PBEsol predicts that PbLaPSe (R3m, No. 160) has a softest optical mode frequency at q = 0 (negative if unstable) of 58.68 cm-1. r²SCAN gives CrCo2 (Cmcm) (+1% biaxial strain in the (001) plane) an average volume per atom of 10.4 Å³ per atom. r²SCAN predicts that MoAl5 (R32, No. 155) has a ΔEf of -0.26 eV per atom. HSE12s gives NiZnAs (P4/nmm) a N(E) within ~0.2 eV of EF of 0.275 states/eV per atom.